GGA-PBEsol run on C14 TiMn2 finished: density of states within about 0.4 eV of the Fermi energy = 1.293 states/eV per atom
GGA-PBEsol run on Hf2Ga [I4/mcm, no. 140] finished: density of states within about 0.4 eV of the Fermi energy = 0.913 states/eV per atom
r²SCAN run on Mo3CrN4 [P-6m2, no. 187] (remark: doubtful) finished: density of states within about 0.4 eV of the Fermi energy = 0.517 states/eV per atom
r²SCAN+SOC run on WIrO4 [I41md, no. 109] (remark: doubtful) finished: density of states within about 0.4 eV of the Fermi energy = 0.438 states/eV per atom